* KLa2TaO6 in R3, Sr substituting for K, 1 in 4: SOGGA (remark: doubtful: it includes the strain energy of another functional's geometry) substitution energy -1.27 eV
* Ru2PtGa4 in I4/mmm, Cu substituting for Pt, 1 in 4: hybrid DFT (HSE06) (remark: doubtful: it includes the strain energy of another functional's geometry) substitution energy 1.37 eV
* Cu3PSe4 in Pmn21, Fe substituting for Cu (site 2 of 2), 1 in 12: DFT-PBEsol substitution energy 0.67 eV
* barium calcium tantalum oxide Ba3CaTa2O9 in P-3m1, tantalum-site niobium, 1 out of 6: DFT (r2SCAN) substitution energy 0.72 eV